Simulation summary

| crystal | symmetry | system | method | result | experiment |
|---|---|---|---|---|---|
| BaAl2TiO6 | C2/m | - | r2SCAN+rVV10 | density ρ 4.18 g/cm³; energy relative to competing phases 120 meV per atom; E_coh 6.48 eV per atom | - |
| NaLaAu2Si2 | P-3m1 | - | DFT (PBE) | density ρ 7.57 g/cm³; energy relative to competing phases 70 meV per atom; E_coh 3.92 eV per atom; DOS at the Fermi level 0.61 per eV per atom | - |
| LuY3 | Pm-3m | - | DFT (r2SCAN) | density ρ 5.70 g/cm³; E_coh 4.08 eV per atom; DOS at the Fermi level 1.708 per eV per atom | - |
| Nb4Co8Ga3Si | Pm-3m | - | DFT (r2SCAN) | density ρ 8.70 g/cm³; energy relative to competing phases 15 meV per atom; E_coh 5.17 eV per atom; DOS at the Fermi level 0.12 per eV per atom | - |
| Li2Lu2FeO5 | C2/m | - | r2SCAN+U | density ρ 7.50 g/cm³; energy relative to competing phases 34 meV per atom | - |
| MgFe2O4 | P21/c | - | r2SCAN+U | density ρ 4.81 g/cm³; energy relative to competing phases 88 meV per atom | MgFe2O4 (spinel, Fd-3m): density 4.52 g/cm³ (given as specific gravity) |
| U2ReC2 | I4/mmm | non-spin-polarized | DFT (r2SCAN) | density ρ 15.28 g/cm³; E_coh 6.91 eV per atom; DOS at the Fermi level 0.963 per eV per atom | - |
| Tl3SbBr6 | P21/c | - | DFT (PBE) | density ρ 5.25 g/cm³; energy relative to competing phases -10 meV per atom; E_coh 2.49 eV per atom | - |
| K2NaFeF6 double perovskite | - | - | DFT (PBE) | density ρ 2.96 g/cm³; energy relative to competing phases -24 meV per atom; E_coh 4.09 eV per atom | - |
| TlMn3AlO8 | R-3m | - | r2SCAN+rVV10 | density ρ 4.70 g/cm³; energy relative to competing phases 42 meV per atom; E_coh 5.17 eV per atom | - |
| CeRu2Al | Fm-3m | - | DFT (r2SCAN) | density ρ 9.16 g/cm³; E_coh 5.50 eV per atom; DOS at the Fermi level 0.562 per eV per atom | - |
| U2ON2 | P3m1 | - | DFT (r2SCAN) | density ρ 12.18 g/cm³; energy relative to competing phases 63 meV per atom; E_coh 6.84 eV per atom; DOS at the Fermi level 0.61 per eV per atom | - |
| MnScO3 | R3 | - | DFT (r2SCAN) | density ρ 4.54 g/cm³; E_coh 6.07 eV per atom | MnScO3 (P63cm): density 4350 kg/m³ |
| NaRh6As4 | P-6m2 | - | DFT (r2SCAN) | density ρ 9.29 g/cm³; E_coh 4.68 eV per atom; DOS at the Fermi level 0.433 per eV per atom | - |
| Y2CdO4 | Fd-3m | - | r2SCAN+U | density ρ 5.44 g/cm³; energy relative to competing phases 82 meV per atom | - |
| Th3Ni2RhAl3 | P-62m | non-spin-polarized | DFT (r2SCAN) | density ρ 9.32 g/cm³; E_coh 5.52 eV per atom; DOS at the Fermi level 0.77 per eV per atom | - |
| Tl2NiF4 | I4/mmm | - | r2SCAN+U | density ρ 7.83 g/cm³; energy relative to competing phases -12 meV per atom | - |
| ThOs3Si2 | P6/mmm | - | DFT (r2SCAN) | density ρ 14.29 g/cm³; energy relative to competing phases 152 meV per atom; E_coh 7.14 eV per atom; DOS at the Fermi level 0.79 per eV per atom | - |
| tetragonal Cu3AsS4 | - | - | DFT (r2SCAN) | density ρ 4.51 g/cm³; energy relative to competing phases 22 meV per atom; E_coh 3.58 eV per atom | density 4.4 g/cm³ (luzonite, specific gravity of mineral) |
| CaAl2Si2-type BaMg2As2 | - | - | DFT (r2SCAN) | density ρ 4.13 g/cm³; energy relative to competing phases -123 meV per atom; E_coh 3.39 eV per atom | - |
| Bi2HgTe3 | P-3m1 | - | r2SCAN+rVV10 | density ρ 8.19 g/cm³; energy relative to competing phases 21 meV per atom; E_coh 2.43 eV per atom; DOS at the Fermi level 0.03 per eV per atom | - |
| YB6 | Pm-3m | - | DFT (PBE) | density ρ 3.71 g/cm³; energy relative to competing phases 33 meV per atom; E_coh 6.36 eV per atom; DOS at the Fermi level 0.12 per eV per atom | density 3.67 g/cm³ (CaB6 type) |
| cesium chromium tribromide (CsCrBr3) | P6_3/mmc | - | DFT (PBE) | density ρ 4.19 g/cm³; energy relative to competing phases 73 meV per atom; E_coh 2.93 eV per atom | - |
| LiBaBi | P6_3/mmc | - | r2SCAN+rVV10 | density ρ 5.92 g/cm³; energy relative to competing phases -70 meV per atom; E_coh 3.17 eV per atom | - |